Calculated properties

W5Nb11 (Pm-3m), neutral Nb-site vacancy (VNb) (next to 3 Nb and 5 W), 32-site supercell
functional: r²SCAN
density of states within about 0.4 eV of the Fermi energy: 0.926 states/eV per atom